Simulation summary

TiSiO₄ (P2₁/c, #14) was studied in r²SCAN, where its ⟨d⟩ from the Ti site to its 6 NNs equals 1.949 Å.
Within PBE, TiNbO4 (P21/c) is found to have a ⟨d⟩ from the Ti site to its 6 NNs of 2.035 Å.